rhombohedral BaAu3Si(11-20) (space group R3m), 6.8 Å thin film by r²SCAN (remark: doubtful: the cells may differ in a second way, such as a distortion that only some of them made, so their differences needn't come from the stated change) → vertical distance between the film's topmost and bottommost nuclei 6.477 angstrom, smallest interatomic separation 2.401 angstrom